Computed values

| Compound | Space group | Method | Mean distance from the Te site to its first shell of neighbours [Å] |
|---|---|---|---|
| KH<sub>2</sub>PO<sub>3</sub>Te | No. 8 | DFT (PBEsol) | 2.372 |
| Zr<sub>3</sub>TiO<sub>6</sub>Te<sub>2</sub> | No. 6 | r2SCAN meta-GGA | 2.843 |
| FePTe<sub>3</sub> | No. 12 | rev-vdW-DF2 | 2.553 |
| V<sub>3</sub>Te<sub>4</sub> | No. 12 | DFT (PBEsol) | 2.705 |